| Compound | Space group | Case | Method | Remark | Result |
|---|---|---|---|---|---|
| monoclinic gallium sesquioxide | - | Ga monovacancy (VGa), +1 charge state, total spin 1, Ga site with 4 bonds to O averaging 1.84 Å, approximate point group C1 | HSE06 hybrid DFT | a lower, rearranged state exists; the state is in doubt | total gallium spin population -0.02 electrons; total oxygen spin population 2.02 electrons |
| wurtzite GaN | P63mc | vacancy of Ga next to a vacancy of N, charge -1, spin 1/2, about C1 symmetry | HSE06 hybrid DFT | - | total gallium spin population -0.01 electrons; total nitrogen spin population 1.01 electrons |